Computed values

- HfAu5(100) slab in C2/m, 4.4 Å film: DFT (PBEsol) E_vac − EF 4.89 eV
- PdZn5, (010) film, about 12 Å thick, with Mg for the outermost Zn: r2SCAN meta-GGA E_vac − EF 3.46 eV
- Ga4NPAs2(100) slab in I-42m, 13.3 Å film: DFT (PBEsol) E_vac − EF 4.74 eV
- ScNiSn(100) slab in Pnma, 13.2 Å film: r2SCAN meta-GGA E_vac − EF 4.36 eV
- ordered Hf0.5Ti0.5TaGe(100) slab in I4mm, 3.8 Å film: r2SCAN+SOC E_vac − EF 3.94 eV
- ordered YPt2In0.5Al0.5, (10-10) film, about 8 Å thick: r2SCAN meta-GGA E_vac − EF 3.84 eV
- Nb4W5 in I4/mmm, (100) surface, 4.8 Å film: DFT-LDA E_vac − EF 3.55 eV
- HfOsAs in P-62m, (10-10) surface, 22.5 Å film: optB88-vdW E_vac − EF 4.03 eV
- MnAlB in C2/m, (010) surface, 5.8 Å film: r2SCAN+rVV10 E_vac − EF 4.46 eV
- Ca2Pt2GaSn3(010) slab in Cm, 6.6 Å film: HSE06 hybrid DFT E_vac − EF 3.95 eV
- PtAg3(010) slab in C2/m, 4.2 Å film: DFT (PBEsol) E_vac − EF 4.57 eV
- Ta3B2(101) slab in P4/mbm, 5.8 Å film: HSE06 hybrid DFT E_vac − EF 3.83 eV
- TaPd3, (10-10) film, about 14 Å thick ({10-10} on the underlying hexagonal axes): rMS-RPBEl E_vac − EF 4.60 eV
- HfAuIn(110) slab in I4/mmm, 7.2 Å film: r2SCAN meta-GGA E_vac − EF 4.26 eV
- CoPdSi(100) slab in P4/nmm, 3.5 Å film: DFT (PBEsol) E_vac − EF 4.86 eV
- SrCa2Zn2(100) slab in I4/mmm, 9.8 Å film: DFT (PBEsol) E_vac − EF 2.80 eV
- PdGa3, (100) film, about 8 Å thick, with Al for the outermost Ga: DFT (PBEsol) E_vac − EF 4.10 eV
- Ir5Pt in Cmmm, (100) surface, 5.8 Å film: vdW-DF-cx E_vac − EF 5.44 eV
- IrRh4, (110) film, about 8 Å thick ({210} on the underlying cubic axes), with Cu for the outermost Rh: HSE06 hybrid DFT E_vac − EF 4.68 eV
- LaSb(110) slab in P4/mmm, 11.7 Å film: DFT (PBEsol) (remark: doubtful) E_vac − EF 3.55 eV
- Co5Pd3(11-20) slab in P3m1, 6.5 Å film: DFT (PBEsol) E_vac − EF 4.66 eV
- TaNb2W2Mo(010) slab in Amm2, 9.0 Å film: r2SCAN meta-GGA E_vac − EF 4.66 eV
- ZrIn2Al in I4/mmm, (100) surface, 8.2 Å film: HSE06 hybrid DFT E_vac − EF 4.17 eV
- Zr4Cu3(101) slab in I4/mmm, 12.7 Å film: vdW-DF3-opt1 E_vac − EF 3.52 eV
- NiCuIn4(101) slab in P4/mmm, 14.3 Å film: DFT (PBEsol) E_vac − EF 4.13 eV
- D019 WIr3(10-11) slab in P6_3/mmc, 12.9 Å film: DFT (PBEsol) E_vac − EF 5.00 eV
- Ta2C in P-31m, (10-10) surface, 12.4 Å film: r2SCAN+SOC E_vac − EF 3.52 eV
- Zr3ZnO(110) slab in Cmcm, 9.7 Å film: DFT-LDA E_vac − EF 2.86 eV
- Hf4VN4(110) slab in I4/m, 14.6 Å film: DFT (PBEsol) E_vac − EF 2.96 eV
- Ti4TaAl5(110) slab in P2/m, 7.7 Å film: r2SCAN meta-GGA E_vac − EF 3.85 eV
- Mn5ZnGa2(100) slab in I4/mmm, 9.4 Å film: DFT (PBEsol) (remark: doubtful) E_vac − EF 4.55 eV
- TiCu3Al2(10-10) slab in P6_3/mmc, 3.5 Å film: DFT (PBEsol) E_vac − EF 4.37 eV